{"formula": "HgCdIn6Ge6Sb2O28", "sg": "P1", "xc": "r2SCAN meta-GGA", "crystal density [g/cm³]": 7.28, "decomposition energy ΔEd (compound minus competing phases) [meV/atom]": 11, "cohesive energy per atom [eV/atom]": 4.53}
{"formula": "B29C14N29", "sg": "Cm", "xc": "HSE06 hybrid DFT", "computed bandgap [eV]": 1.22}
{"formula": "Cs8(NO2)(N3)7", "sg": "P42cm", "xc": "r2SCAN meta-GGA", "crystal density [g/cm³]": 3.37, "decomposition energy ΔEd (compound minus competing phases) [meV/atom]": 21, "cohesive energy per atom [eV/atom]": 3.93}
{"formula": "LiMg2AlTe4 (lithium magnesium aluminum telluride)", "sg": "I-42m", "xc": "G0W0@r2SCAN (with r2SCAN's spin-orbit coupling added)", "computed spin-orbit-corrected G0W0 minimum direct gap [eV]": 3.88, "computed G0W0+SOC direct–fundamental gap difference [eV]": 0.00}
{"formula": "La-Mg-Ni-Al compound La3Mg3Ni2Al", "sg": "P-62m", "case": "(10-11) slab, spin polarisation off", "xc": "GGA-PBEsol", "specific surface energy [J m⁻²]": 0.94}
{"formula": "MgCdS2 (magnesium cadmium sulfide)", "sg": "I-42d", "case": "(101) slab", "xc": "r2SCAN meta-GGA", "specific surface energy [J m⁻²]": 0.53}
{"formula": "Cr-Ga compound CrGa4", "sg": "Im-3m", "case": "(110) slab, spin polarisation off", "xc": "r2SCAN meta-GGA", "specific surface energy [J m⁻²]": 1.59}
{"formula": "NaSnP", "sg": "P63mc", "case": "(10-12) surface", "xc": "r2SCAN meta-GGA", "remark": "may be polar", "specific surface energy [J m⁻²]": 0.65}
{"formula": "K2SbAs", "sg": "P21/c", "xc": "the study of doping limits (r2SCAN+rVV10, against HSE06's band edges)", "n-type doping limit below the conduction band minimum [eV]": -0.33}
{"formula": "WBSe3 (0001)", "sg": "P-3m1", "xc": "r2SCAN+rVV10", "specific surface energy [J m⁻²]": 0.16}
{"formula": "IrSiAsP", "sg": "P21/c", "case": "(100) surface", "xc": "r2SCAN meta-GGA", "specific surface energy [J m⁻²]": 1.29}
{"formula": "Zn5I2O12", "sg": "R3", "xc": "r2SCAN meta-GGA", "formation energy from the elements [eV/atom]": -0.99}
{"formula": "NiAs-type BaO", "xc": "r2SCAN+rVV10", "crystal density [g/cm³]": 6.30, "cohesive energy per atom [eV/atom]": 5.36, "experiment": "BaO (cubic, Fm-3m): density 5.992 g/cm³ (single crystal, 298 K); BaO (rock salt, Fm-3m): cohesive energy 235 kcal/mol"}
{"formula": "Cs2W2O7 (cesium tungsten oxide)", "sg": "P21/c", "case": "(010) slab", "xc": "r2SCAN+U+rVV10", "specific surface energy [J m⁻²]": 0.30}
{"formula": "Ge6B7As6N7", "sg": "P-6", "xc": "HSE06 hybrid DFT", "computed bandgap [eV]": 1.72}
{"formula": "IrIn2", "sg": "Fddd", "xc": "r2SCAN meta-GGA", "incompressibility [GPa]": 123}
{"formula": "EuBO3", "sg": "P21/m", "xc": "HSE06 hybrid DFT", "computed bandgap [eV]": 2.69}
{"formula": "Li2Pt2Ti2O9 (lithium platinum titanium oxide)", "sg": "P-3c1", "xc": "r2SCAN meta-GGA", "shear modulus μ [GPa]": 66, "modulus of elasticity [GPa]": 169}
{"formula": "Ba3Si4Te", "sg": "Pnma", "xc": "HSE06 hybrid DFT", "computed minimum direct band gap [eV]": 2.06, "computed band gap with SOC [eV]": 1.93}
{"formula": "Ir5Si4 (iridium silicide)", "sg": "P21/m", "xc": "r2SCAN meta-GGA", "incompressibility [GPa]": 246}
{"formula": "LiIrIn2", "sg": "Fm-3m", "xc": "GGA-PBEsol", "formation energy from the elements [eV/atom]": -0.33}
{"formula": "SiTeSe", "sg": "C2/m", "xc": "r2SCAN+rVV10", "atomic volume [Å^3/atom]": 31.6}
{"formula": "Mg4CdTe5 (magnesium cadmium telluride)", "sg": "P63/mmc", "xc": "HSE06+D3", "atomic volume [Å^3/atom]": 25.0}
{"formula": "Zn5InTe6 (zinc indium telluride)", "sg": "R3m", "xc": "r2SCAN meta-GGA", "atomic volume [Å^3/atom]": 29.1}